yttrium scandium aluminium garnet (space group Ia-3d) by HSE06 → formation energy -3.56 eV per atom
chalcopyrite cadmium tin diphosphide, geometry from r2SCAN plus rVV10 nonlocal correlation by QSGW with the vertex → calculated least direct gap 1.20 eV; vs lab value: band gap = 1.17 eV (chalcopyrite)